With MACE-MPA-0 (machine-learned potential), we obtain for tetragonal ZrTi₂NbN₄ (space group P4mm) a bulk elastic modulus of 262 GPa. Calculations on WC-type ZrTe with PET-OMAD-S (machine-learned potential) yield a GH of 64.27 GPa, a Young's modulus (Voigt–Reuss–Hill average) of 158.7 GPa, a stiffness matrix element C11 of 144.3 GPa, a stiffness matrix element C12 of 52.17 GPa, a stiffness matrix element C13 of 81.11 GPa and a stiffness matrix element C33 of 210.5 GPa.